First-principles data

When tetragonal Rb2Ca2BiAs (P4mm) is calculated with r2SCAN shifted to the HSE06 gap + spin-orbit coupling, the n⊥c (λ = 589 nm) is 3.07 and the index of refraction for c-polarized light (589 nm) is 3.22.

We ran r2SCAN shifted to the HSE06 gap on rhombohedral Na4PrPu3S8 (R-3m) and found that its n⊥c (λ = 589 nm) is 2.59 and its index of refraction for c-polarized light (589 nm) is 2.19.

When Ge3AsP2 (C2/m) is calculated with r2SCAN+rVV10 shifted to the HSE06 gap, the refractive index at 589 nm nearly normal to the bc plane is 3.76, the refractive index at 589 nm for light polarized along b is 3.93 and the refractive index (589 nm, 3° from c) is 4.14.

We ran r2SCAN shifted to the HSE06 gap + spin-orbit coupling on monoclinic SrBiAlS4 (P21/m) and found that its refractive index at 589 nm for light polarized along b is 3.06, its n(589 nm) at 40° from the a axis is 3.13 and its refractive index (589 nm, 22° from c) is 3.15.

We ran r2SCAN+rVV10 shifted to the HSE06 gap on rhombohedral DyH2I (R-3m) and found that its n⊥c (λ = 589 nm) is 2.66 and its index of refraction for c-polarized light (589 nm) is 2.48.

When monoclinic ZnMnF4 (P21/c) is calculated with r2SCAN+U shifted to the HSE06 gap, the n(589 nm) at 33° from the a axis is 1.51, the refractive index at 589 nm for light polarized along b is 1.51 and the refractive index (589 nm, 54° from c) is 1.53.

We ran r2SCAN+rVV10 shifted to the HSE06 gap on rhombohedral Sn2TeI2 (R-3m) and found that its n⊥c (λ = 589 nm) is 4.81 and its index of refraction for c-polarized light (589 nm) is 4.59.

When C12H18AgN5O3S (Pmn21) is calculated with r2SCAN+rVV10 shifted to the HSE06 gap, the refractive index at 589 nm for light polarized along a is 1.77, the refractive index at 589 nm for light polarized along b is 1.83 and the index of refraction for c-polarized light (589 nm) is 1.68.

When KGaPo2 (I4/mcm) is calculated with r2SCAN+rVV10 shifted to the HSE06 gap, the n⊥c (λ = 589 nm) is 3.90 and the index of refraction for c-polarized light (589 nm) is 4.33.

We ran r2SCAN+U shifted to the HSE06 gap on MnTi(SO4)3 (R3c) and found that its n⊥c (λ = 589 nm) is 1.81 and its index of refraction for c-polarized light (589 nm) is 1.84.

We ran r2SCAN+rVV10 shifted to the HSE06 gap on monoclinic Ba6AsN2Br3 (C2/m) and found that its refractive index n for 589 nm light polarised normal to (001) is 2.49, its refractive index at 589 nm for light polarized along b is 2.60 and its refractive index at 589 nm for light polarized along a is 2.61.

We ran r2SCAN+rVV10 shifted to the HSE06 gap on C9H8BrNO2 (P-1) and found that its real part of the refractive index at 589 nm with the electric field 4° off the b axis is 1.59, its n(589 nm) at 37° from the a axis is 1.94 and its refractive index (589 nm, 29° from c) is 2.83.

We ran r2SCAN+rVV10 shifted to the HSE06 gap on orthorhombic Cs2PdI2Cl2 (Cmmm) and found that its refractive index at 589 nm for light polarized along a is 2.40, its refractive index at 589 nm for light polarized along b is 1.95 and its index of refraction for c-polarized light (589 nm) is 1.74.

We ran r2SCAN+U+rVV10 shifted to the HSE06 gap on rhombohedral K3NaVCl6 (R-3c) and found that its n⊥c (λ = 589 nm) is 1.66 and its index of refraction for c-polarized light (589 nm) is 1.67.

When Ca6SbAs3 (Cmc21) is calculated with r2SCAN+rVV10 shifted to the HSE06 gap, the refractive index at 589 nm for light polarized along a is 3.19, the refractive index at 589 nm for light polarized along b is 3.21 and the index of refraction for c-polarized light (589 nm) is 3.49.

When orthorhombic LaOS (Cmce) is calculated with r2SCAN shifted to the HSE06 gap, the refractive index at 589 nm for light polarized along a is 2.19, the refractive index at 589 nm for light polarized along b is 2.43 and the index of refraction for c-polarized light (589 nm) is 2.43.

When trigonal NaMoTeO6 (P-31c) is calculated with r2SCAN shifted to the HSE06 gap, the n⊥c (λ = 589 nm) is 3.02 and the index of refraction for c-polarized light (589 nm) is 1.96.

We ran r2SCAN shifted to the HSE06 gap on orthorhombic LiTlY2S4 (Cmcm) and found that its refractive index at 589 nm for light polarized along a is 2.58, its refractive index at 589 nm for light polarized along b is 2.59 and its index of refraction for c-polarized light (589 nm) is 2.53.

We ran r2SCAN shifted to the HSE06 gap on tetragonal Zr2Pd2InBi (I-42d) and found that its n⊥c (λ = 589 nm) is 5.15 and its index of refraction for c-polarized light (589 nm) is 5.42.

We ran r2SCAN+rVV10 shifted to the HSE06 gap on Bi2TeSeCl2 (P3m1) and found that its n⊥c (λ = 589 nm) is 3.44 and its index of refraction for c-polarized light (589 nm) is 2.97.

When triclinic Li3Cr2O5 (P-1) is calculated with r2SCAN+U shifted to the HSE06 gap, the refractive index (589 nm, 45° from c) is 3.09, the real part of the refractive index at 589 nm with the electric field 35° off the b axis is 2.13 and the n(589 nm) at 23° from the a axis is 2.86.

We ran r2SCAN+U+rVV10 shifted to the HSE06 gap on orthorhombic CuFeBr4 (C2221) and found that its refractive index at 589 nm for light polarized along a is 3.05, its refractive index at 589 nm for light polarized along b is 3.05 and its index of refraction for c-polarized light (589 nm) is 3.09.

We ran r2SCAN+rVV10 shifted to the HSE06 gap on triclinic Na2CrPa2Se6 (P-1) and found that its real part of the refractive index at 589 nm with the electric field 31° off the b axis is 2.28, its refractive index at 589 nm approximately along c* is 2.31 and its n(589 nm) at 59° from the a axis is 2.69.

We ran r2SCAN+U shifted to the HSE06 gap on triclinic Cd2MnPaO6 (P-1) and found that its n(589 nm) at 62° from the a axis is 2.08, its refractive index (589 nm, 21° from c) is 2.18 and its n(589 nm) at 31° from the a axis is 2.22.

We ran r2SCAN+rVV10 shifted to the HSE06 gap on monoclinic C8H16Au2N8Zn (C2/m) and found that its refractive index at 589 nm nearly normal to the bc plane is 1.83, its refractive index at 589 nm for light polarized along b is 1.86 and its refractive index (589 nm, 4° from c) is 2.26.

When C8H5ClN2O (P21/c) is calculated with r2SCAN+rVV10 shifted to the HSE06 gap, the n(589 nm) at 8° from the a axis is 1.88, the refractive index at 589 nm for light polarized along b is 2.11 and the refractive index at 589 nm approximately along c* is 2.19.

When Bi2Cu2HfO4S2 (I4/mmm) is calculated with r2SCAN shifted to the HSE06 gap, the n⊥c (λ = 589 nm) is 3.26 and the index of refraction for c-polarized light (589 nm) is 3.23.

When hexagonal KNpO2(CO3) (P63/mmc) is calculated with r2SCAN shifted to the HSE06 gap, the n⊥c (λ = 589 nm) is 1.67 and the index of refraction for c-polarized light (589 nm) is 1.82.

We ran r2SCAN+rVV10 shifted to the HSE06 gap on rhombohedral NaDySe2 (R-3m) and found that its n⊥c (λ = 589 nm) is 2.56 and its index of refraction for c-polarized light (589 nm) is 2.39.

When C3H5N7O7 (Pc) is calculated with r2SCAN+rVV10 shifted to the HSE06 gap, the refractive index (589 nm, 44° from c) is 1.70, the n(589 nm) at 18° from the a axis is 1.96 and the refractive index at 589 nm for light polarized along b is 2.04.

When monoclinic RbMn3O8 (C2/m) is calculated with r2SCAN+U shifted to the HSE06 gap, the refractive index at 589 nm for light polarized along b is 1.48, the refractive index (589 nm, 49° from c) is 2.69 and the n(589 nm) at 40° from the a axis is 3.00.

When monoclinic CsAgTeS3 (P21/c) is calculated with r2SCAN+rVV10 shifted to the HSE06 gap, the index of refraction for 589 nm light polarized perpendicular to the bc-plane is 2.27, the index of refraction for c-polarized light (589 nm) is 2.60 and the refractive index at 589 nm for light polarized along b is 2.62.